Crystal & System & Method & Remark & Result \\
\hline
aqueous-phase oxidation of GeH$_3$-SnH$_3$ (a model cluster for GeSn) with H$_2$O$_2$ at the Ge-Sn bond & one-step oxidation, [etchant] = 1 M, 3 extra explicit H2O & LC-ωPBE-D3(BJ)/SMD//B3LYP-D4 & this method missed its lab check & largest free energy barrier at 25 °C measured from the reactants or any preceding minimum 180.2 kJ mol⁻¹; log10 k (Eyring, per bond, k in s⁻¹, 25 °C, 1 M etchant) -18.8 \\
aqueous-phase oxidation by peroxyacetic acid of the Si-Si bond in silicon modeled as a SiH$_2$(OH)-Si(SiH$_3$)$_3$ cluster & with 3 more explicit water molecules and 1 mol dm⁻³ etchant, oxidation in more than one step, not the most favourable route found & ωB97M-V/C-PCM//B3LYP-D4 & this method missed its lab check & largest free energy barrier at 25 °C measured from the reactants or any preceding minimum 86.0 kJ mol⁻¹ \\
the aqueous oxidation of the Ge-H bond of GeH(GeH3)2-H (a cluster model of germanium) by H2O2 & 2 further explicit waters, etchant at 1 mol/L, one-step oxidation & r2SCAN-D4/SMD//B3LYP-D4 & this method missed its lab check; B3LYP-D4 and ωB97M-V disagree, so the saddle may be misplaced; ωB97M-V's barriers for Ge and SiGe are far above those from measured etch rates & largest free energy barrier at 25 °C measured from the reactants or any preceding minimum 85.9 kJ mol⁻¹; log10 k (Eyring, per bond, k in s⁻¹, 25 °C, 1 M etchant) -2.3 \\
aqueous cleavage of the Si-O bond of SiH-O at a corner of the cage Si4O6, whose other corners bear H (a cluster model of hydrogen silsesquioxane) by water & 3 additional explicit water molecules, pure water, associative pathway, not the lowest one found & ωB97M-V/SMD//B3LYP-D4 & this method missed its lab check; rough, as a constrained structure stands in for a saddle & largest free energy barrier at 25 °C measured from the reactants or any preceding minimum 62.1 kJ mol⁻¹ \\